DFT results

AlInAs2 on +0.5%-strained GaInAs2 (cation first); HSE06 with PBE spin-orbit shift and PBE potential alignment (remark: positive if it keeps its carrier in the second material); valence band offset (VBO) 0.215 eV; ΔEc 0.596 eV